LaCo2B2C (space group I4/mmm, #139) by r²SCAN → total magnetic moment per atom 0.00 Bohr magnetons per atom
(331) Li2PtBi surface (space group F-43m, #216) by r2SCAN+rVV10 → surface energy per unit area 0.80 J/m2
Si: the Si(001) surface with 1 C, 1 O and 1 H added, structure 6879d3 by our DFT code (PBEsol) → energy change from the start -0.42 eV
(010) RbBa4Au5 surface (space group Cmcm, #63) by PBE → vacuum work function 1.50 eV
Ac2RuGa (space group Amm2, #38) by r2SCAN+rVV10 → atomic volume 27.8 Å3/atom
Zr2GaAl2Sn (space group Pmma, #51) by r²SCAN → crystallographic density Dx 6.02 g/cm³, formation energy ΔEcp relative to the most competing phases 139 meV per atom, atomisation energy per atom 4.54 eV per atom, total DOS at the Fermi energy 0.45 per eV per atom
(001) KYNi4As4 surface (space group P4/mmm, #123), non-spin-polarized by r²SCAN → vacuum work function 1.35 eV
(100) NaCl-type praseodymium phosphide surface by RPBE → E_ads(H) from RPBE 0.48 eV, CH3 adsorption energy using the revised PBE functional of Hammer, Hansen and Nørskov 1.51 eV, E_ads(H) − E_ads(CH3) (RPBE) -1.03 eV
(100) CaPdPtSi2 surface (space group I4mm, #107) by r²SCAN → surface energy per unit area 1.14 J/m2
(100) Gd3AlN surface (space group Pm-3m, #221) by RPBE → activation barrier Ea for dissociating gaseous H2 on the surface, calculated with the RPBE functional 0.28 eV, RPBE energy of H2 fragments coadsorbed on neighboring sites -0.73 eV, RPBE transition-state energy for H2 dissociation 0.28 eV
Cd3Zn (space group P63/mmc) by r²SCAN → E_f 0.06 eV per atom
Ga-doped Ge (10^20.25 cm⁻³) grown at 900 °C by VASP (PBEsol with hybrid band edges) (remark: in holes, at the solubility limit) → log10 of the maximum achievable doping in cm⁻³ 20.67